DFT results

According to ωB97X-D3(BJ), the gas-phase reaction ZrCl<sub>4</sub> + HCOOH → Zr(HCOO)Cl<sub>3</sub> + HCl has a length of the reacting Zr–Cl bond in the first reactant of 2.31 Å, a MBO(Zr–Cl) for the reacting bond in the first reactant of 1.12, a q<sub>Hirshfeld</sub>(Zr) in the first reactant of 0.63 e, an internuclear distance of the reacting H–O bond in the second reactant of 0.97 Å and a MBO(H–O) for the reacting bond in the second reactant of 0.95.
According to ωB97X-D3(BJ), gaseous ZrCl2(OiPr) (name: dichloro(isopropoxo)zirconium) has a distance from central Zr to ligand Cl of 2.359 Å, an interatomic distance d(Zr-O) of 1.883 Å, an angle subtended at Zr by two Cl atoms of 124 degrees and a Cl–Zr–O angle of 118 degrees.